Computed values

Formula & Case & Theory & Remark & Result \\
\hline
a-SiO$_{2}$ with an OH site density of 4.1 sites/nm² & MoCl5 adsorbed on a full inhibitor layer of trimethoxy(phenyl)silane (bound by SiPh(OMe)3 + H* → SiC8H11O2* + CH4O; 2.1 per nm²), less one molecule per cell,, A = 1.45 nm², P = 10 Pa & transition-state theory on rev-vdW-DF2//r2SCAN+rVV10 & not checked against measurements; one patch of a glass that a learned potential made; the reference layer relaxed to a lower form; the slab has a lower form; with estimated vibrations & log₁₀ of the equilibrium fractional surface coverage of the undissociated molecule at 400 °C, reactions excluded -6.2 \\
NH$_{2}$/NH-terminated amorphous Si$_{3}$N$_{4}$ (4.3 NH$_{2}$/nm², 4.3 NH/nm²) & HCOOH adsorbed, A = 1.16 nm², P = 10 Pa & transition-state theory on ωB97M-V//r2SCAN+rVV10 & not checked against measurements; one patch of a glass that a learned potential made; the slab has a lower form & log₁₀ of the equilibrium fractional surface coverage of the undissociated molecule at 250 °C, reactions excluded -4.9 \\
Cu$_{2}$O(100) with 5.6×10¹⁴ cm⁻² bridging OH (copper native oxide model) & WF6 adsorbed, A = 1.43 nm², P = 10 Pa & transition-state theory on HSE06-D3(BJ)//r2SCAN+rVV10 & not checked against measurements & log₁₀ of the equilibrium fractional surface coverage of the undissociated molecule at 250 °C, reactions excluded -7.3 \\
a-Ta$_{2}$O$_{5}$ with an OH site density of 4.7 sites/nm² & HfCl4 adsorbed on a full inhibitor layer of butanethiol (bound by BuSH + OH* → C4H9S* + H2O; 3.1 per nm²), A = 1.27 nm², P = 10 Pa & transition-state theory on HSE06-D3(BJ)//r2SCAN+rVV10 & not checked against measurements; one patch of a glass that a learned potential made; the slab has a lower form; with estimated vibrations & log₁₀ of the equilibrium fractional surface coverage of the undissociated molecule at 250 °C, reactions excluded 0.0 \\